crystal  symmetry  system  theory  remark  result
polar orthorhombic HfO2 (space group Pca2_1) with 6.25% of the cations replaced by Y and 6.25% by Nb  -  (001)-oriented film, ε = 0% (biaxial), one Hf28Y2Nb2O64 special quasirandom structure, monodomain, x1 along the long cell axis, x3 along P referenced to fluorite  r2SCAN+rVV10  not checked against measurements  elastic constant C11 391 GPa; elastic constant C22 406 GPa; elastic constant C33 394 GPa; elastic constant C23 132 GPa; elastic constant C13 115 GPa; elastic constant C12 151 GPa
one Fe adatom on unsupported graphene with a divacancy whose 4 edge carbons are replaced in alternation by N and O  -  adsorbed state, relaxed  r2SCAN+rVV10  -  atoms-in-molecules (AIM) charge on Fe 1.12 e; minimum Fe–N separation 1.88 Å; minimum Fe–O separation 1.90 Å
unsupported 4-cation-layer slab model of the rutile (P42/mnm) TiO2 (110) surface  -  2×1 surface unit cell, area 38 Å², H2O adsorbed on both sides, 4 on each  one-shot HSE06 on r2SCAN+rVV10 orbitals and geometries  this method missed its lab check; some molecules are loosely bound and turn easily; sensitive to the arrangement of H; the k-mesh can miss a band edge  ionization energy from the bulk VBM averaged over both surfaces 7.12 eV
Br-covered Au(100) at a coverage of 11.9 Br atoms/nm², starting from the clean surface  -  periodic surface cell, 1.34 nm² in area  r2SCAN+rVV10  a rebuilt layer, which a real surface needn't reach  average Bader charge on added Br atoms coordinated to 2 Au -0.25 e; d_Br-Au (avg.), added Br bound to 2 Au 2.586 Å
Ge(100)-(2×1) with one H on each dimer atom and adsorbed SiH3(NiPr2)  -  molecular adsorbate, areal density 0.78 nm⁻²  r2SCAN+rVV10  -  distortion energy of the surface on adsorption 0.01 eV; adsorbate deformation energy 0.01 eV; interaction energy (E_int) of the distorted fragments, adsorbate and surface -0.49 eV; ΔEc,nl on adsorption (nonlocal dispersion term) -0.40 eV
Ni-doped m-Hf0.5Zr0.5O2 (P21/c), 9.38 cat% Ni, with 4.69% compensating O vacancies  -  fully relaxed, single Zr15Hf14Ni3O61 SQS  r2SCAN+rVV10  -  β 99.5 degrees; volume per cation 34.53 Å^3; total magnetic moment of the cell (spin only, ferromagnetic initialization) 6 μ_B
polar orthorhombic (Pca21) HfO2 with Ca on 9.38% of the cation sites and compensating vacancies on 4.69% of the O sites  -  stress-free, one quasi-random Hf29Ca3O61 cell, uniform polarization reversal through the tetragonal structure  r2SCAN+rVV10  not checked against measurements; the polar phase is strongly distorted; a more distorted form of the stress-free polar phase is lower; the tetragonal structure is distorted; the reversed state isn't stable  barrier toward the tetragonal phase 9.1 meV per formula unit
amorphous In-Ga-Zn oxide (In:Ga:Zn = 1:3:6)  -  O atom (bonded to 1 Ga and 2 Zn at 1.80 to 1.93 Å), defect-free, quenched sample 4  HSE06 on r2SCAN geometries  such values missed their lab check; a learned potential made the glass  C_Q(¹⁷O) 5.10 MHz
zinc-blende AlAs  F-43m  C on As's site next to a vacancy of As, in its lowest form at each charge  HSE06 hybrid DFT  not checked against measurements  (+2/0) charge transition level above the VBM at -1.5% hydrostatic volume change 0.510 eV; (+2/0) charge transition level above the VBM at +1.5% hydrostatic volume change 0.714 eV; defect level (+2/0) above Ev with +2% biaxial strain in the (001) plane, in the energetically preferred orientation 0.627 eV; defect level E(+2/0) − Ev in the most stable orientation, uniaxially stressed along [110] to +1% strain 0.609 eV
bare, unpassivated (001) surface of the C54 polymorph of TiSi2  -  O atom (bonded to 2 Si and Ti of the surface) of reacted NO (split into N (on Si and Ti) and O (on Si and Ti)), adsorbate coverage of 0.64 per nm²  PBEsol ΔSCF on r2SCAN+rVV10 geometries  not checked against measurements; the thin slab distorts; the surface is metastable, as it has a lower form; other products may be lower  ΔBE(O 1s) vs. O bonded to 2 H in gas-phase H2O, after adding the work function Φ of the adsorbate-free surface -4.48 eV
amorphous In-Zn oxide (In:Zn = 1:1)  -  In atom (bonded to 5 O and 1 H; to 6 O without the defect; 2.02 Å from the defect) at an O vacancy holding two H (charge 0; as two H on metals; the missing O was bonded to 3 In and 1 Zn; nearest metals Zn at 1.9 Å, In at 2.1 Å, In at 2.2 Å, In at 2.7 Å and Zn at 3.2 Å)  HSE06 on r2SCAN geometries  such values missed their lab check, which had only other elements; a learned potential made the glass  QCC C_Q for In-115 -148 MHz
Mo(110) with 5.4 Cl per nm² on its terrace  -  etch step *MoO2Cl + *Cl → MoO2Cl2(g) (the Mo is an adatom, and takes Cl from the terrace), 1.12 nm² cell  r2SCAN+rVV10  -  zero-point energy correction to the activation barrier, measured from the initial state of the path -0.01 eV
gas-phase DEA channel Co(CO) + e⁻ → Co⁻ + CO  -  -  PBE0-D3(BJ)//ωB97X-D3(BJ)  not checked against measurements  thermochemical onset at 0 K 0.21 eV
wz-ZnO:Li,Y with 16.7% Li and 16.7% Y as percentages of all cation sites  -  fully relaxed, single Zn32Li8Y8O48 SQS  r2SCAN+rVV10  -  volume per cation 24.34 Å^3; axial ratio c/a 1.521; average internal parameter u 0.3968
gas-phase reaction InCl2(NEt2) → InHCl2 + EtN=CHMe  -  -  PBE0-D3(BJ)  -  magnitude of the imaginary frequency at the transition state 892 cm-1; interatomic distance between carbon and hydrogen in the transition state, for the bond that breaks 1.609 Å; interatomic distance between indium and nitrogen in the transition state, for the bond that breaks 2.178 Å; forming In-H bond length in the transition state 1.907 Å
gas-phase formation of RuO(SiH3)F3 and HF from RuOF4 and SiH4 by silylation  -  -  CCSD(T)//ωB97X-D3(BJ)  not checked against measurements; a species has a lower, rearranged form  enthalpy of reaction at 298 K -116.6 kJ mol⁻¹
Mn-doped m-ZrO2 (P21/c), 6.25 cat% Mn, with 3.12% compensating O vacancies  -  fully relaxed, single Zr30Mn2O62 SQS  HSE06 hybrid DFT  not checked against measurements  shortest pseudocubic lattice parameter 5.157 Å; intermediate pseudocubic lattice parameter 5.196 Å; length of the longest pseudocubic cell edge 5.319 Å
a-Si2N2O with mixed termination (1.7 NH2 + 3.4 OH + 3.4 NH per nm²)  -  reaction N-H* + Ge2H6 → N-GeH3* + GeH4, 1.18 nm² of surface per supercell  r2SCAN+rVV10  not checked against measurements; its edge-sharing tetrahedra may be unusually reactive; one patch of a glass that a learned potential made; the slab has a lower form  energy of the adsorbed products relative to the separated reactants -0.13 eV; reaction energy between isolated reactants and isolated products 0.19 eV; product desorption energy 0.32 eV
product complex of the gas-phase reaction Hf(N(CH3)2)3Cp + HOSiH2OSiH2OH → Hf(OSiH2OSiH2OH)(N(CH3)2)2Cp + HN(CH3)2  -  singlet; second reactant: a molecular model of a pair of neighbouring silanols; surface modeled: silica  ωB97X-D3(BJ)  -  entropy relative to the separated reactants at 298 K and 1 bar -244.3 J/(mol K); Σq_Hirshfeld (atoms of reactant 1) 0.36 e
amorphous InGaZnO4 surface bearing 6.9 OH groups per nm²  -  reaction O-InCl2* + H2O → O-InCl(OH)* + HCl (co-reactant's ligand exchange; following O-H* + InCl3 → O-InCl2* + HCl; the grafted In is bonded to three O of the surface), slab model with a 1.16 nm² lateral cell  RPBE//r2SCAN+rVV10  r2SCAN+rVV10 missed its lab check on barriers; a higher saddle may lie on the way; a lower path may exist; no saddle was found; one patch of a glass that a learned potential made  forward reaction barrier from the adsorbed state 0.87 eV
amorphous SiO2 with 4.1 OH per nm²  -  I atom (bonded to Ti; one of 2 alike) of intact adsorbed TiI4, coverage 0.69 per nm²  PBEsol ΔSCF on r2SCAN+rVV10 geometries  not checked against measurements; one small patch, and a learned potential made the glass; the surface is metastable, as it has a lower form  core-level I 3d5/2 binding-energy shift (relative to I bonded to Ti in gaseous titanium tetraiodide) -2.02 eV
diffusion of the Al vacancy along the coincidence interface of Al3Sc(111) with Ti-terminated TiN(111)  -  matched at 1:4 surface cells, rotated by 0°, TiN strained by -3.4% and -3.4%  DFT (PBEsol)  the same calculation in r2SCAN missed its lab check; an idealized interface  migration energy along [10-1] 1.09 eV; migration energy along [-12-1] 1.09 eV; lowest-direction migration energy relative to bulk 0.10 eV; migration barrier in the easiest direction minus the bulk's, plus the segregation energy 0.27 eV
the aqueous oxidation of the Si-Si bond of SiH(SiH3)2-SiH3 (a cluster model of silicon) by H2O2 with HF  -  3 further explicit waters, etchant at 1 mol/L, its parts already together, multistep oxidation  PBE0-D3(BJ)/SMD//B3LYP-D4  this method missed its lab check  activation free energy at 25 °C (largest rise from the reactants or any earlier minimum) 112.4 kJ mol⁻¹; decadic logarithm of the Eyring–Polanyi rate per bond in s⁻¹ at 25 °C with the pre-formed etchant complex at 1 mol dm⁻³ -6.9
Zr-doped rocksalt GaN with Zr on 12.5% of cation sites and charge-compensating cation vacancies on 4.17%  -  fully relaxed, single Ga40Zr6N48 SQS  DFT (PBEsol)  not checked against measurements  a-axis length 4.287 Å